First-principles data

| Compound | Case | Method | Remark | Result |
|---|---|---|---|---|
| α-cristobalite SiO$_{2}$(101) surface with 4.9 single silanol groups per nm² | surface O atom (bonded to Si, and to Zn of the adsorbate; 0.4 Å below the adsorbate-free surface's top heavy atom) beside the adsorbed product of the step O-ZnCl* + Sb(SiMe3)3 → O-Zn(Sb(SiMe3)2)* + SiMe3Cl (earlier: ZnCl2 binds at O-H and loses Cl as HCl), coverage 0.61 per nm² | r2SCAN ΔSCF on r2SCAN+rVV10 geometries | its lab check passed, but had no case like this; the product may have lower forms; less sure, as electrons probably drifted into a level that the hole pulls down | binding energy E$_{b}$ of the oxygen 1s level with respect to the vacuum level of the surface without adsorbates (calibrated to one measured line) 536.25 eV; E$_{B}$(O 1s) − E$_{B}$(substrate O 1s) -1.73 eV; final-state contribution to the O 1s core-level shift relative to the substrate peak -0.77 eV |
| hydroxylated alpha-phase Al$_{2}$O$_{3}$ (0001) with 15.3 × 10¹⁴ bridging OH groups per cm² | surface O atom (bonded to 2 Al, and to Ta of the adsorbate; 0.1 Å above the adsorbate-free surface's top heavy atom; one of 2 alike) beside the adsorbed product of the step O-H* + O-TaCl4* → (O)2TaCl3* + HCl (earlier: TaCl5 binds at O-H and loses Cl as HCl), coverage 0.73 per nm² | HSE06 ΔSCF on r2SCAN+rVV10 geometries | its lab check passed, but had no case like this; the product may have lower forms | binding energy E$_{b}$ of the oxygen 1s level with respect to the vacuum level of the surface without adsorbates (calibrated to one measured line) 534.47 eV; E$_{B}$(O 1s) − E$_{B}$(substrate O 1s) 0.32 eV |